Simulation summary

At the PBEsol+D3(BJ) level, trigonal Mg₂ZnO₃ in P3̄m1, No. 164 (uniaxial [0001] strain of -1.5%) shows a static dielectric constant κ of 12.8.

According to PBE, RbCdF3 in Pm-3m (-1.5% biaxial strain in the (110) plane) has a static dielectric constant κ of 15.2.